[DFT-r2SCAN] Ag4(SO4)Te [P213]: bulk modulus K = 44 GPa
[DFT-r2SCAN] trigonal Ti₂In [P3̄m1, no. 164], (0001) facet: surface energy γ = 1.7 J m-2